| crystal | symmetry | system | theory | WF [eV] |
|---|---|---|---|---|
| (11-20) hexagonal ScPd2Ga surface | P6_3/mmc | 10.6 Å thin film | BEEF-vdW | 4.36 |
| (100) tetragonal CaAuZn3 surface | I4mm | 8.1 Å thin film | HSE06 | 3.53 |